compound	system	method	remark	anisotropic component (A∥ − A_iso)/2 of the ⁹¹Zr hyperfine tensor [MHz]
m-ZrO2	niobium–hydrogen complex (Nb_Zr–H_i), charge +1, spin 1/2, about C1 symmetry, nucleus: Zr with 7 O at 2.05 to 2.26 Å, 3.41 Å from the atom with the most spin	DD-PBE0 on HSE06 geometries	hardly checked against measurements for such a metal; the isotropic part lacks core polarization	0.50